DFT results

* LiAlGeSe4 [I-4]: r²SCAN density 4.02 g/cm³, energy above competing phases 15 meV/atom, cohesive energy 3.58 eV/atom
* zinc-blende cadmium sulphide [F-43m], O interstitial defect: r²SCAN binding energy of one added O atom -0.20 eV, volume that one added O atom takes up 11.5 Å³, change of the cell's net moment with one O atom added 0.00 μB
* Zr7TiMo16O64 [C2/m]: rev-vdW-DF2 energy of formation -2.45 eV per atom
* ZnBe3O4 [I-42m]: r²SCAN bulk modulus 202 GPa
* NaMg$_{4}$P$_{3}$ [R-3m], Si interstitial defect: r²SCAN volume that one added Si atom takes up 15.9 Å³, change of the cell's net moment with one Si atom added 0.00 μB
* TaRu3 [P-6m2]: r²SCAN density 13.73 g/cm³, energy above competing phases 311 meV/atom, cohesive energy 6.67 eV/atom, states at Fermi level 0.95 per eV per atom
* Na$_{2}$Ti$_{12}$O$_{25}$ [P1]: r2SCAN+U density 3.49 g/cm³, energy above competing phases 17 meV/atom
* PdAu [I4$_{1}$/amd]: r²SCAN volume 16.2 Å³ per atom